Calculations on ZnNi3O7 (R-3) with r2SCAN+U yield a distance to the next valence band of 0.00 eV.

With DFT (r2SCAN), we obtain for Sr2Mg12Pd7 (P-6) an energy of formation of -0.51 eV per atom.

With DFT (r2SCAN), we obtain for MgZrAuZn (F-43m) a mean Bader basin volume (Mg) of 5.8 Å³, a mean Bader basin volume (Zr) of 15.2 Å³, a mean Bader basin volume (Au) of 30.3 Å³ and a mean Bader basin volume (Zn) of 21.1 Å³.

Calculations on Ba2W2N5 (C2/m) with DFT (r2SCAN) yield an interband ε2 (3 eV) of 4.0 and an interband ε2 (5 eV) of 6.3.

With hybrid DFT (HSE06), we obtain for K4CuAgAs2 (C2/m) a theoretical band gap of 1.86 eV.

With DFT (r2SCAN), we obtain for Ti4CrFe3 (P4/mmm) a mean Bader basin volume (Ti) of 9.8 Å³, a mean Bader basin volume (Cr) of 16.5 Å³ and a mean Bader basin volume (Fe) of 16.3 Å³.

With DFT (r2SCAN), we obtain for La2Co2Al2C (C2/m) a field gradient Vzz (La) of 2.88 ×10²¹ V/m², a field gradient's asymmetry (La) of 0.71, a quadrupole coupling size (La) of 14.4 MHz, a highest NQR line (La) of 2.92 MHz, a field gradient Vzz (Co) of -3.78 ×10²¹ V/m² and a field gradient's asymmetry (Co) of 0.63.

With DFT (r2SCAN), we obtain for Sr2Au4SnGe3 (P-4m2) an interband ε2 (0.5 eV) of 84, an interband ε2 (0.75 eV) of 39, an interband ε2 (1 eV) of 21, an interband ε2 (1.25 eV) of 19, an interband ε2 (1.5 eV) of 14 and an interband ε2 (2 eV) of 10.

With r2SCAN+U, we obtain for Rb2Y2NpO6 (C2/m) an electrons per atom (filled shells, Np 5f) of 3.8, a band centre from the valence band top (filled shells, Np 5f) of -0.87 eV, an electrons per atom (filled shells, O 2p) of 4.9 and a band centre from the valence band top (filled shells, O 2p) of -2.90 eV.

Calculations on MgNbGe (P4/nmm) with DFT (r2SCAN) yield a volume of 18.7 Å³ per atom.

Calculations on Ca3SnI2 (Immm) with r2SCAN+rVV10 shifted to the HSE06 gap yield a refractive index at long wavelengths of 2.90, an electronic permittivity of 8.39, a refractive index at 589 nm of 3.26, a birefringence at long wavelengths of 0.229, a birefringence at 589 nm of 1.006 and an onset of direct absorption at 1 per μm of 0.75 eV.

Calculations on AgRuCl6 (R-3) with r2SCAN shifted to the HSE06 gap yield a refractive index at long wavelengths of 3.21, an electronic permittivity of 10.3, a refractive index at 589 nm of 2.07, a birefringence at long wavelengths of 0.263, a birefringence at 589 nm of 0.481 and an onset of direct absorption at 1 per μm of 1.06 eV.

Calculations on KAsS3 (P21) with r2SCAN+rVV10 yield a distance to the next valence band of 0.28 eV.

With DFT (r2SCAN), we obtain for Co6Al19 (C2/m) a shear modulus of 71.4 GPa, a Young's modulus of 181 GPa, a Poisson ratio of 0.27, a density of 4.06 g/cm³, a hydrostatic bulk modulus of 128 GPa and a universal anisotropy index of 0.34.

With DFT (r2SCAN), we obtain for ScZr2Ti3N6 (C2/m) a quadrupole coupling size (Zr) of 3.51 MHz and a highest NQR line (Zr) of 0.986 MHz.

Calculations on LiInSnSe4 (I-4) with r2SCAN+rVV10 yield an electron mass (in the ab plane) of 0.24 m_e and an electron mass (along c) of 0.34 m_e.

With hybrid DFT (HSE06), we obtain for Ce6PaO12 (R-3) a sizes of the largest moments within atomic spheres (Ce) of 0.78 μB.

Calculations on Y3Pd2Si4 (C2/m) with DFT (r2SCAN) yield a width of hyperbolic range of 0.00 eV and a mean interband ε2 from 800 to 2500 nm of 30.

Calculations on SrMgCo2Ge2 (P-3m1) with DFT (r2SCAN) yield a bulk modulus of 69 GPa.

Calculations on monoclinic Pb3(PO4)2 with r2SCAN+rVV10 yield an electrons per atom (filled shells, O 2p) of 5.0 and a band centre from the valence band top (filled shells, O 2p) of -2.90 eV.

With DFT (r2SCAN), we obtain for Y2Au3Al6 (P-62m) a field gradient Vzz (Y) of -1.96 ×10²¹ V/m² and a field gradient's asymmetry (Y) of 0.00.

Calculations on LiTl3Co2Cl8 (P-3m1) with r2SCAN+U+rVV10 yield an electrons per atom (filled shells, Tl 6s) of 2.0, a band centre from the valence band top (filled shells, Tl 6s) of -2.93 eV, an electrons per atom (filled shells, Tl 6p) of 0.7, an electrons per atom (filled shells, Co 3d) of 7.2, a band centre from the valence band top (filled shells, Co 3d) of -2.78 eV and an electrons per atom (filled shells, Cl 3p) of 5.6.

Calculations on Cs2Hg2CrBr4 (I4/mmm) with r2SCAN+rVV10 yield an electron mass (in the ab plane) of 4.8 m_e and an electron mass (along c) of 9.3 m_e.

Calculations on Tl3Y2AcTe6 (C2/m) with r2SCAN+rVV10 yield an energy above hull of 18 meV/atom, a cohesive energy of 4.15 eV/atom, a density of 6.86 g/cm³ and a formation energy with spin-orbit coupling of -1.223 eV/atom.

With r2SCAN+SOC, we obtain for pyrochlore Tl2Ge2O7 a valence spin splitting of 0.00 meV, a valence spin splitting coefficient α of 0.00 eV Å, a conduction spin splitting of 0.00 meV and a conduction spin splitting coefficient α of 0.00 eV Å.

With DFT (r2SCAN), we obtain for La5CoSn (P4/mmm) a magnetisation of 0.079 T and a spin polarisation at Fermi level of 21 %.

Calculations on EuC2O2N2 (R3c) with r2SCAN shifted to the HSE06 gap yield a refractive index at long wavelengths of 2.09, an electronic permittivity of 4.38, a refractive index at 589 nm of 2.78, a birefringence at long wavelengths of 0.373, a birefringence at 589 nm of 0.630 and an onset of direct absorption at 1 per μm of 2.17 eV.

Calculations on Cr4Si4O13 (P-1) with r2SCAN+U yield a volume of 11.1 Å³ per atom.

With DFT (r2SCAN), we obtain for Y2Ni3AuGa4 (P-4m2) a site moments (Au) of 0.04 μB.

With DFT (r2SCAN), we obtain for Ta2VRu5 (Pbam) a mean Bader basin volume (Ta) of 12.4 Å³, a mean Bader basin volume (V) of 9.1 Å³ and a mean Bader basin volume (Ru) of 16.6 Å³.

With r2SCAN+rVV10, we obtain for ScPoI (Pmmn) an electron mass (along b) of 0.55 m_e, an electron mass (along a) of 0.74 m_e and an electron mass (along c) of 2.0 m_e.

With DFT (r2SCAN), we obtain for La2ScIn (I4/mmm) an interband ε2 (3 eV) of 10 and an interband ε2 (5 eV) of 5.2.